First-principles data

Task: estimate the DFT (PBE) result for Mg5HgTl3Al (space group P4mm).
Answer: density 6.84 g/cc, ΔE vs. competing phases 40 meV per atom, cohesion energy 1.76 eV atom⁻¹ and Fermi-level density of states 0.43 per eV per atom

Task: estimate the HSE06 hybrid DFT result for RbScW2O8 (space group P-3m1).
Answer: ΔEf -2.55 eV atom⁻¹

Q: What does DFT (PBEsol) give for LiCaLaN2 (space group P3m1)?
A: The volume is 15.5 A^3/atom.

Q: What does r2SCAN+rVV10 give for AgNbCl6 (space group R-3)?
A: The ΔEf is -1.35 eV atom⁻¹.

Q: What does HSE06 hybrid DFT give for SnBrF (space group Aem2)?
A: The calculated smallest direct band-gap energy Eg,dir is 3.47 eV.

Task: estimate the r2SCAN meta-GGA result for TiTaH3 (space group R3m).
Answer: net magnetic moment μ 0.00 μB/atom

Q: What does r2SCAN meta-GGA give for Sr2AuAs (space group Fm-3m)?
A: The density is 6.74 g/cc, the ΔE vs. competing phases is 41 meV per atom and the cohesion energy is 3.58 eV atom⁻¹.

Q: What does r2SCAN meta-GGA give for Li3RhHg4 (space group Im-3m)?
A: The modulus of rigidity (G) is 28 GPa and the modulus of elasticity is 75 GPa.

Task: estimate the r2SCAN meta-GGA result for KHfF5 (space group C2/c) (remark: without LO-TO splitting).
Answer: top zone-centre optical mode 601 cm^-1

Q: What does DFT (PBEsol) give for CaLaHg4 (space group P6/mmm)?
A: The density is 10.86 g/cc and the Fermi-level density of states is 0.58 per eV per atom.

Q: What does r2SCAN+D4 give for AgHCO3 (space group P-1)?
A: The net magnetic moment μ is 0.00 μB/atom.

Task: estimate the r2SCAN+D4 result for Nb2S4IBr3 (space group Cm).
Answer: net magnetic moment μ 0.00 μB/atom

Task: estimate the r2SCAN meta-GGA result for Li2RuO3 (space group C2/m).
Answer: width of the energy window where the principal components of Re ε differ in sign 0.49 eV, metric chroma (C*) 15, CIE 1976 lightness (L*) 45, a* (CIE 1976 L*a*b*) -2, colour coordinate b* -15 and solar absorptance of a flat surface 74 %

Q: What does r2SCAN+rVV10 give for Ba2PbO3 (space group Cm)?
A: The density is 7.30 g/cc and the cohesion energy is 5.00 eV atom⁻¹.

Q: What does r2SCAN meta-GGA give for antiperovskite La3InO?
A: The volume is 26.3 A^3/atom.

Task: estimate the r2SCAN meta-GGA result for LiBeSb (space group F-43m).
Answer: largest principal effective mass of holes 0.24 m_e, separation ΔE between the top valence band and the next lower band at the hole band edge 0.00 eV, smallest splitting between the lowest and next conduction bands near the conduction band minimum 0.21 eV, minimum VB1–VB2 splitting over states near the VBM 0.00 eV, abs(Ec↑ − Ec↓) 0.00 eV and energy separation between the VBM and the opposite-spin valence band edge 0.00 eV

Task: estimate the r2SCAN+rVV10 result for Li2PtH4 (space group I4/mmm).
Answer: calculated smallest direct band-gap energy Eg,dir 1.21 eV

Q: What does r2SCAN+rVV10 give for Lu2CdTe4 (space group Fd-3m)?
A: The volume is 33.7 A^3/atom.

Task: estimate the r2SCAN+rVV10 result for KAlH4 (space group I4_1/a).
Answer: net magnetic moment μ 0.00 μB/atom

Task: estimate the r2SCAN meta-GGA result for NaHoGeO4 (space group Pnma).
Answer: ΔEf -2.71 eV atom⁻¹

Task: estimate the r2SCAN+rVV10 result for Tl2Mo2O7 (space group P-1).
Answer: net magnetic moment μ 0.00 μB/atom

Task: estimate the r2SCAN+rVV10 result for AlSCl (space group P2_1/c).
Answer: net magnetic moment μ 0.00 μB/atom

Task: estimate the r2SCAN meta-GGA result for Pa3Ru3Ga8 (space group Immm) (remark: the magnetic order is undecided).
Answer: maximum on-site magnetic moment 0.84 Bohr magnetons, μ0M 0.05 T, magnitude of the spin polarisation P at the Fermi energy 7 % and magnetic energy difference ΔE = E_other − EFM (lowest-energy other order) 0.0 meV per magnetic atom

Q: What does a calculation of effective masses (r2SCAN on HSE06's structure, without spin-orbit coupling) give for LiAlSeS (space group Cc)?
A: The energy separation between the VBM and the opposite-spin valence band edge is 0.00 eV.